Formula & System & Method & Remark & Average bond length for the stretching mode [angstrom] & Cartesian IFC between the bonded atoms in the bond direction [eV/Å²] \\
\hline
low-cristobalite SiO₂(101) (single-silanol coverage: 4.9 nm⁻²) & band of the Al-O stretch of OH bonded to Al and Hf (mixed with the Hf-O stretch of OH bonded to Al and Hf; Hf-O stretch of OH bonded to Hf and Si; one mode per cell) at the reacting site after the step Hf-O-H* + AlMe3 → Hf-O-AlMe2* + CH4 (earlier: HfCl4 binds at O-H and loses Cl as HCl, then H2O replaces the grafted group's Cl with OH, releasing HCl (three times)), supercell cross-section 1.6 nm² & r²SCAN+rVV10 & the product may have lower forms & 1.907 & 5.8 \\